DFT results

Within PBEsol, Si: silicon with 2 B added and 3 Si removed, structure 1c20d2 is found to have an energy relative to the starting structure of -0.24 eV.

HfO2: polar orthorhombic HfO2 with 1 Si added, and 1 Hf and 2 O removed, in charge state +2, structure cfdceb was studied in r2SCAN, where its energy relative to the starting structure equals -0.87 eV.

Within PBEsol, Al2O3: α-Al2O3 with 1 Hf and 1 Mg added, and 3 Al removed, in charge state −1, structure ec9b35 is found to have an energy relative to the starting structure of -0.46 eV.

WSe2: monolayer WSe2 with 2 Nb added, and 1 Se and 2 W removed, structure 0049d6 was studied in r2SCAN, where its energy relative to the starting structure equals -0.30 eV.

GaN: GaN with 1 C, 1 O and 1 H added, and 2 Ga and 1 N removed, structure 7c5580 was studied in PBEsol, where its energy relative to the starting structure equals -0.47 eV.

InSe: monolayer InSe with 2 O and 1 H added, and 1 In and 1 Se removed, structure fe48e6 was studied in PBEsol, where its energy relative to the starting structure equals -0.37 eV.